Simulation summary

[DFT-PBEsol] PbGe2SiO8 (space group Cmmm) (remark: doubtful): static relative permittivity = 22
[DFT-r2SCAN] H2MnO2, atomically thin sheet: frequency of the lowest Γ-point optical mode (negative values denote imaginary frequencies) = 226.4 1/cm
[MS2] MnFeGa2 (space group P4/mmm): net magnetization = 1.1 μB/atom
[DFT (LDA)] Pt5ZnAs (space group P4/mmm): DOS near EF (about ±0.2 eV) = 0.466 states/eV per atom
[SCAN] LaPd (space group Cmcm): DOS near EF (about ±0.2 eV) = 0.725 states/eV per atom, Fermi velocity averaged over the Fermi surface = 5.272 10⁵ m/s
[DFT-r2SCAN] Hg3SSeTe (space group P3m1) (remark: doubtful): enthalpy of formation = -0.2 eV atom⁻¹
[PET-MAD-S 1.6 (machine-learned potential)] TaW2Mo2C5 (space group P-6m2), P-6m2 order with 7% unlike pairs: enthalpy of formation = -0.2 eV atom⁻¹
[DFT-PBEsol] delafossite CuAlO2 (space group R-3m), -0.8% biaxial strain in the (0001) plane: computed electronic band gap = 1.9 eV
[DFT-PBE] CoPd2Si6 (space group I4/mmm): enthalpy of formation = -0.3 eV atom⁻¹
[DFT-r2SCAN] Cs2SnBr3I3 (space group R3m), +2% biaxial strain in the (11-20) plane: ε⊥ (normal to the (11-20) plane) = -1.048 %
[PET-OMAD-S (machine-learned potential)] Ru2Ir2Cu3Al7 (space group P4mm), -2.4% biaxial strain in the (100) plane: E_strained − E_unstrained = 11.46 meV/atom, ⟨σ∥⟩ (tension positive) = -5.927 GPa
[PBE+D3(BJ)] WMoS2Se2 (space group P-6m2): mean atomic volume = 19 Å3/atom
[WC] MoSb2 (space group Pnnm), on the lattice of CrSb2: computed electronic band gap = 0.0 eV
[DFT-r2SCAN] HfTiSiGe (space group Pmma): DOS near EF (about ±0.4 eV) = 0.490 states/eV per atom
[MACE-MPA-0 (machine-learned potential)] TaNb5N6 (space group C2/m): enthalpy of formation = -1.0 eV atom⁻¹
[DFT (LDA)] SnGeS2 (space group P4/mmm) (remark: doubtful): elastic stiffness constant C44 = 21.05 GPa, Voigt-Reuss-Hill Poisson ratio ν_VRH = 0.278, longitudinal sound velocity vl (polycrystalline) = 4.846 km/s, speed of sound (shear waves, polycrystal) = 2.689 km/s, Debye characteristic temperature from elastic data = 322.7 K
[DFT-HSE06] YOBr, sheet, on the lattice of SbOBr: valence band maximum below the vacuum level = 8.1 eV
[DFT-PBE] GeSi3O8 (space group C2), -2.25% biaxial strain in the (001) plane, other dimensions held: direction-averaged hole mass mh (harmonic mean) = 2.507 m_e, E_strained − E_unstrained = 3.538 meV/atom, ⟨σ∥⟩ (tension positive) = -1.318 GPa
[DFT-PBEsol] NiRu3Si8 (space group Pm-3m), on the lattice of Co3NiSi8: computed electronic band gap = 0.0 eV
[RPBE] Ga2AlP3 (space group Cmc2_1), Cmc21 order with 33% unlike pairs (remark: doubtful: it includes the strain energy of another functional's geometry): enthalpy of formation = -0.5 eV atom⁻¹
[MACE-MPA-0+D3(BJ) (machine-learned potential)] wurtzite AlAs (space group P63mc), +1.5% biaxial strain in the (0001) plane: E_strained − E_unstrained = 5.330 meV/atom, ⟨σ∥⟩ (tension positive) = 2.447 GPa
[DFT-PBE] NaFeAs (space group P4/nmm), +2% uniaxial strain along [001] (remark: doubtful): ⟨ε⊥⟩ = -0.338 %
[rSCAN] Nb3MoO6 (space group R3), +1% biaxial strain in the (0001) plane: DOS near EF (about ±0.2 eV) = 0.669 states/eV per atom
[PBE+U] Ni2CrP2O9 (space group Iba2): lattice constant a = 9.048 Å, unit-cell edge length b = 9.051 Å, c lattice constant = 8.765 Å